C6H12N2PdS4 [P-1] ((100) in-plane biaxial strain of -3%) was studied in DSH, where its computed electronic band gap equals 4.84 eV.
Within optB86b-vdW, WMo2TiSe8 [P3m1] (ε_[11-20] = +1.2%, uniaxial) is found to have a computed electronic band gap of 0.00 eV.
V2MoSi2 [P4/mbm] was studied in HSE06, where its computed electronic band gap equals 0.00 eV.
alpha-cristobalite GeO2 [P41212] was studied in PBEsol0, where its computed electronic band gap equals 6.23 eV. Experimentally, GeO2 (rutile, P42/mnm) has a band gap of 4.68 eV.
ordered Ga0.8Al0.2As0.4Sb0.6 [Imm2] ((100) in-plane biaxial strain of +1%) was studied in r²SCAN, where its computed electronic band gap equals 0.31 eV.
Cs2FeF5 [P4/mmm] was studied in HSE06, where its computed electronic band gap equals 4.90 eV.
Within DD-PBE0, ordered MgSn0.5Si0.5N2 [Ama2] is found to have a computed electronic band gap of 2.35 eV.
C10H22MnN4O16P4 [P-1] (at a pressure of 5 GPa) was studied in rVV10, where its computed electronic band gap equals 2.01 eV.